Computed values

At the r2SCAN level, the (100) surface of orthorhombic NaCaBiMoO₆ (Pna2₁, No. 33) shows an ionization potential of 6.74 eV.
At the r2SCAN level, the (001) surface of K6Cu3MnTa2Se4S8 (Fddd) shows an ionization potential of 4.59 eV.
At the r2SCAN level, the (101) surface of orthorhombic NaMgSCl (Pnma, No. 62) shows an ionization potential of 5.42 eV.
According to r2SCAN, the (110) surface of Th2ZrO6 (Immm) has an ionization potential of 6.20 eV.
According to r2SCAN, the (010) surface of monoclinic KBiO₂ (C2/c, No. 15) has an ionization potential of 4.02 eV.
At the PBEsol level, the (010) surface of monoclinic Ca₄ScGaAl₂O₁₀ (P2₁/c, No. 14) shows an ionization potential of 5.91 eV.
According to r²SCAN+rVV10, the (001) surface of orthorhombic Sr₂PdO₃ (Immm, No. 71) has an ionization potential of 3.00 eV.
At the r²SCAN+rVV10 level, the (001) surface of SrY2Ga2O5S2 (I4/mmm) shows an ionization potential of 6.93 eV.
According to r²SCAN+rVV10, the (100) surface of triclinic ordered Ge₀.₇₅Si₀.₂₅Nb₂Te₄ (P1̄, No. 2) has an ionization potential of 4.59 eV.
According to r²SCAN+rVV10, the (112̄0) surface of rhombohedral cadmium orthosilicate (R3̄, No. 148) has an ionization potential of 7.11 eV.
At the r²SCAN+rVV10 level, the (201̄) surface of monoclinic Cs₂GeCl₄ (C2/m, No. 12) shows an ionization potential of 5.82 eV.
According to r²SCAN+rVV10, the (0001) surface of hexagonal RbScO₂ (P6₃/mmc, No. 194) has an ionization potential of 1.36 eV.